DFT results

When an isolated pair of neutral Mn and W atoms (lowest electronic state found) is calculated with scalar-relativistic r2SCAN, the highest occupied orbital eigenvalue ε$_{H}$ at 0.7 Å is -3.67 eV, the highest occupied orbital eigenvalue ε$_{H}$ at 0.8 Å is -3.45 eV, the highest occupied orbital eigenvalue ε$_{H}$ at 0.9 Å is -3.39 eV, the highest occupied orbital eigenvalue ε$_{H}$ at 1 Å is -3.40 eV, the highest occupied orbital eigenvalue ε$_{H}$ at 1.1 Å is -3.37 eV and the highest occupied orbital eigenvalue ε$_{H}$ at 1.2 Å is -3.28 eV.
We ran scalar-relativistic r2SCAN on an isolated system of one neutral chromium atom and one neutral lutetium atom (energetically lowest electronic state obtained) and found that its highest occupied orbital eigenvalue ε$_{H}$ at 2.2 Å is -3.59 eV and its highest occupied orbital eigenvalue ε$_{H}$ at 2.4 Å is -3.33 eV.
We ran scalar-relativistic r2SCAN on an isolated system of one neutral hydrogen atom and one neutral zinc atom (energetically lowest electronic state obtained) and found that its highest occupied orbital eigenvalue ε$_{H}$ at 0.25 Å is -3.32 eV, its highest occupied orbital eigenvalue ε$_{H}$ at 0.3 Å is -3.34 eV, its highest occupied orbital eigenvalue ε$_{H}$ at 0.35 Å is -3.36 eV, its highest occupied orbital eigenvalue ε$_{H}$ at 0.4 Å is -3.39 eV, its highest occupied orbital eigenvalue ε$_{H}$ at 0.45 Å is -3.42 eV and its highest occupied orbital eigenvalue ε$_{H}$ at 0.5 Å is -3.46 eV.
We ran scalar-relativistic r2SCAN on an isolated system of one neutral bromine atom and one neutral osmium atom (energetically lowest electronic state obtained) and found that its highest occupied orbital eigenvalue ε$_{H}$ at 0.35 Å is -3.45 eV, its highest occupied orbital eigenvalue ε$_{H}$ at 0.4 Å is -3.99 eV, its highest occupied orbital eigenvalue ε$_{H}$ at 0.45 Å is -4.80 eV, its highest occupied orbital eigenvalue ε$_{H}$ at 0.5 Å is -4.64 eV, its highest occupied orbital eigenvalue ε$_{H}$ at 0.6 Å is -4.51 eV and its highest occupied orbital eigenvalue ε$_{H}$ at 0.7 Å is -4.59 eV.
When an isolated system of one neutral aluminum atom and one neutral tungsten atom (energetically lowest electronic state obtained) is calculated with scalar-relativistic r2SCAN, the highest occupied orbital eigenvalue ε$_{H}$ at 2 Å is -4.15 eV, the highest occupied orbital eigenvalue ε$_{H}$ at 2.2 Å is -3.80 eV and the highest occupied orbital eigenvalue ε$_{H}$ at 2.4 Å is -4.13 eV.
When an isolated system of one neutral molybdenum atom and one neutral platinum atom (energetically lowest electronic state obtained) is calculated with scalar-relativistic r2SCAN, the highest occupied orbital eigenvalue ε$_{H}$ at 0.8 Å is -3.43 eV, the highest occupied orbital eigenvalue ε$_{H}$ at 0.9 Å is -3.53 eV, the highest occupied orbital eigenvalue ε$_{H}$ at 1 Å is -4.01 eV, the highest occupied orbital eigenvalue ε$_{H}$ at 1.1 Å is -4.09 eV, the highest occupied orbital eigenvalue ε$_{H}$ at 1.2 Å is -4.22 eV and the highest occupied orbital eigenvalue ε$_{H}$ at 1.3 Å is -3.97 eV.
When an isolated pair of neutral O and Sr atoms (lowest electronic state found) is calculated with scalar-relativistic r2SCAN, the highest occupied orbital eigenvalue ε$_{H}$ at 1 Å is -2.82 eV, the highest occupied orbital eigenvalue ε$_{H}$ at 1.1 Å is -2.86 eV, the highest occupied orbital eigenvalue ε$_{H}$ at 1.2 Å is -2.94 eV, the highest occupied orbital eigenvalue ε$_{H}$ at 1.3 Å is -3.11 eV, the highest occupied orbital eigenvalue ε$_{H}$ at 1.4 Å is -3.34 eV and the highest occupied orbital eigenvalue ε$_{H}$ at 1.5 Å is -3.52 eV.
We ran scalar-relativistic r2SCAN on an isolated system of one neutral fluorine atom and one neutral barium atom (energetically lowest electronic state obtained) and found that its highest occupied orbital eigenvalue ε$_{H}$ at 1.1 Å is -2.29 eV, its highest occupied orbital eigenvalue ε$_{H}$ at 1.2 Å is -2.28 eV, its highest occupied orbital eigenvalue ε$_{H}$ at 1.3 Å is -2.30 eV, its highest occupied orbital eigenvalue ε$_{H}$ at 1.4 Å is -2.34 eV, its highest occupied orbital eigenvalue ε$_{H}$ at 1.5 Å is -2.40 eV and its highest occupied orbital eigenvalue ε$_{H}$ at 1.6 Å is -2.48 eV.